{"compound": "hexagonal YHBrI", "space_group": "P6_3mc, hexagonal", "method": "SCAN+rVV10", "mean electron mass [m_e]": 0.88}
{"compound": "HP-Bi2O3", "space_group": "P31c", "system": "-0.8% biaxial strain in the (10-10) plane", "method": "LDA", "energy relative to the unstrained cell [meV/atom]": 0.744, "mean in-plane stress, positive in tension [GPa]": -1.065}
{"compound": "rhombohedral thallium niobate", "space_group": "R3m, rhombohedral", "method": "HSE12", "calculated band gap [eV]": 2.87}
{"compound": "Sn2GeSi5", "space_group": "P3m1", "system": "+0.8% biaxial strain in the (0001) plane", "method": "HISS+SOC", "remark": "doubtful", "calculated band gap [eV]": 0.34}
{"compound": "orthorhombic Ir3FeRb2As4", "space_group": "C222, orthorhombic", "method": "PBEsol", "remark": "doubtful", "energy of mixing from RbIr2As2 and RbFe2As2 in the I4/mmm structure [meV/atom]": -21.38}
{"compound": "orthorhombic Al3Ag", "space_group": "Pmmn, orthorhombic", "method": "rSCAN", "calculated band gap [eV]": 0.00}
{"compound": "trigonal Ru9W2Mo", "space_group": "P-3m1, trigonal", "method": "HSE06", "remark": "without LO-TO splitting", "top optical phonon [cm-1]": 234}
{"compound": "trigonal MoNb2ZrS8", "space_group": "P3m1, trigonal", "method": "r2SCAN+D3(BJ)", "energy of formation [eV/atom]": -1.28}